{"compound": "wurtzite GaN", "space_group": "P63mc, hexagonal", "system": "defect pair of Ga-site Mn and Ga-site Sc (Mn_Ga–Sc_Ga), charge +2, spin 1, about Cs symmetry, nucleus: N with 1 Mn at 1.80 Å and 3 Ga at 2.04 Å, 1.8 Å from the atom with the most spin, mean of 2 alike", "method": "PBEsol on HSE06 geometries", "isotropic hyperfine parameter A_iso of ¹⁴N [MHz]": -1.40, "dipolar hyperfine coupling T of ¹⁴N (A∥ = A_iso + 2T) [MHz]": -1.24, "CQ(¹⁴N) [MHz]": 0.63, "net spin within the atom's Voronoi cell [electrons]": 0.013}
{"compound": "zinc blende BP", "space_group": "F-43m, cubic", "system": "B-site Re (Re_B)", "method": "DFT-HSE06", "closest rhenium–phosphorus distance, charge state +1 [Å]": 2.18, "Re displacement from the ideal lattice site, charge state +1 [Å]": 0.12, "closest rhenium–phosphorus distance, charge state 0 [Å]": 2.17, "Re displacement from the ideal lattice site, charge state 0 [Å]": 0.03}
{"compound": "otherwise adsorbate-free Ge(001)-(2×1)", "system": "reaction BCl* → B* + Cl* (decomposition of an adsorbed fragment; the group's Cl moves to a surface Ge atom that is bonded to its site) bridging neighbouring atoms of two dimers in one row (Ge and Ge), 2.56 nm² supercell", "method": "r²SCAN+rVV10", "remark": "the reference surface relaxed to a lower form; the surface rearranged as it relaxed", "ZPVE correction to the activation barrier [eV]": -0.03, "ZPE correction to the reaction energy [eV]": -0.01}
{"compound": "aqueous cleavage of the Sn-O bond of Sn(CH3)2(OH)-OSn(OH)2CH3 (a cluster model of a tin-oxo resist) by F⁻", "system": "pathway with the entering group first bound to the metal, at 1 M etchant with 3 more explicit waters", "method": "ωB97M-V/C-PCM//B3LYP-D4", "remark": "this method missed its lab check; includes the metal's uptake of water; the metal may hold too few waters; forms with a further bridge, which can be much lower, were left out", "relative Gibbs energy of the pre-reactive complex (25 °C, separated reactants as zero) [kJ/mol]": -7.3, "TS1 Gibbs energy minus the sum of the isolated reactant Gibbs energies (Sn-F formation, Sn-O scission, T = 25 °C) [kJ/mol]": 10.3, "free energy at 25 °C of the intermediate with the bond unbroken and a new non-aqua ligand on the metal centre, relative to the isolated reactants [kJ/mol]": -27.9, "relative Gibbs energy of the post-reaction complex (25 °C, separated reactants as zero) [kJ/mol]": -7.7}